DFT results

| Compound | System | Functional | Remark | ΔV (top vacuum − bottom vacuum) [mV] |
|---|---|---|---|---|
| a bilayer of α-In2Se3 (fourfold side down) on α-In2Se3 (fourfold side up) in AcBbA BcCaB stacking | under a vertical pressure of 2 GPa, sites lettered from the bottom, anions in capitals | HSE06-D3(BJ) on r²SCAN+rVV10 geometries | not checked against measurements; a layer's own planes slip at some shifts, so it may keep its form only by symmetry | -0.5 |